* Fe<sub>7</sub>InN<sub>2</sub> (Fm-3m, cubic): DFT-PBEsol density of electronic states g(E) within roughly 0.2 eV on either side of the Fermi level 1.283 states/eV per atom, electron spin polarization in an energy window around E<sub>F</sub> -26.54 %, maximum local spin moment 3.010 μ_B
* CuAuNiSn<sub>2</sub> (P3m1, trigonal), at the lattice parameters of CuAuAgSn<sub>2</sub>: DFT-PBEsol density of electronic states g(E) within roughly 0.2 eV on either side of the Fermi level 0.405 states/eV per atom
* CoNiSi<sub>2</sub> (Pmc2<sub>1</sub>, orthorhombic), (001) biaxial strain, ε = +0.5%: DFT-r2SCAN density of electronic states g(E) within roughly 0.2 eV on either side of the Fermi level 0.312 states/eV per atom, strain energy 0.551 meV per atom, ⟨σ<sub>∥</sub>⟩ (tension positive) 1.453 GPa
* Ta<sub>2</sub>Co<sub>3</sub>NiSi<sub>4</sub> (P-4m2, tetragonal), at the lattice parameters of Hf<sub>2</sub>Co<sub>3</sub>NiSi<sub>4</sub>: PBEsol+SOC density of electronic states g(E) within roughly 0.2 eV on either side of the Fermi level 0.601 states/eV per atom, maximum local spin moment 0.496 μ_B, maximum absolute local orbital moment 0.040 μ_B
* LiAu<sub>2</sub>Al (Fm-3m, cubic), at the lattice parameters of ZrAu<sub>2</sub>Al: DFT (LDA) density of electronic states g(E) within roughly 0.2 eV on either side of the Fermi level 0.288 states/eV per atom, avg. Fermi velocity v<sub>F</sub> 11.72 10⁵ m/s
* Cu<sub>2</sub>Ge (P4/nmm, tetragonal): WC density of electronic states g(E) within roughly 0.2 eV on either side of the Fermi level 0.337 states/eV per atom
* Zn₂MnSrBaAs₂O₂ (I4mm): DFT-PBEsol density of electronic states g(E) within roughly 0.2 eV on either side of the Fermi level 0.356 states/eV per atom, electron spin polarization in an energy window around E<sub>F</sub> -75.14 %, maximum local spin moment 3.946 μ_B
* Ba<sub>4</sub>SiGe<sub>3</sub> (Cm, monoclinic), under uniaxial strain of +1.6% in the [010] direction, other dimensions fixed: DFT-PBEsol density of electronic states g(E) within roughly 0.2 eV on either side of the Fermi level 0.347 states/eV per atom, strain energy 1.559 meV per atom, uniaxial stress σ (positive in tension) 0.984 GPa
* LaRh<sub>2</sub>O<sub>6</sub> (P-31m, trigonal), (10-10) biaxial strain, ε = -1.2%: DFT-PBEsol density of electronic states g(E) within roughly 0.2 eV on either side of the Fermi level 0.616 states/eV per atom, electron spin polarization in an energy window around E<sub>F</sub> -6.24 %, maximum local spin moment 0.680 μ_B, strain energy 2.147 meV per atom, ⟨σ<sub>∥</sub>⟩ (tension positive) -1.830 GPa
* W2N3 (P63/mmc), +3.6% uniaxial strain along [0001]: r²SCAN+D3(BJ)-ATM density of electronic states g(E) within roughly 0.2 eV on either side of the Fermi level 0.357 states/eV per atom, strain energy 2.775 meV per atom, uniaxial stress σ (positive in tension) 1.814 GPa
* gallium(III) antimonide (Fm-3m, cubic): HSEsol+SOC density of electronic states g(E) within roughly 0.2 eV on either side of the Fermi level 0.416 states/eV per atom, avg. Fermi velocity v<sub>F</sub> 13.07 10⁵ m/s
* PtNO2F6 (Cmmm), +1.6% uniaxial strain along [010], other dimensions held: DFT (LDA) density of electronic states g(E) within roughly 0.2 eV on either side of the Fermi level 0.735 states/eV per atom, electron spin polarization in an energy window around E<sub>F</sub> -56.76 %, maximum local spin moment 0.421 μ_B
* AuCu2S2 (I4/mmm): vdW-DF density of electronic states g(E) within roughly 0.2 eV on either side of the Fermi level 0.232 states/eV per atom
* Pb<sub>2</sub>Ti<sub>2</sub>O<sub>5</sub> (Pmmm, orthorhombic): vdW-DF-C09 density of electronic states g(E) within roughly 0.2 eV on either side of the Fermi level 0.309 states/eV per atom
* VMo8 (I4/mmm): mBEEF density of electronic states g(E) within roughly 0.2 eV on either side of the Fermi level 0.524 states/eV per atom
* EuZnSbF (P4/nmm, tetragonal), shear strain of +0.75% between the [001] and [100] directions: PBEsol+SOC density of electronic states g(E) within roughly 0.2 eV on either side of the Fermi level 1.267 states/eV per atom, maximum local spin moment 6.576 μ_B, maximum absolute local orbital moment 0.206 μ_B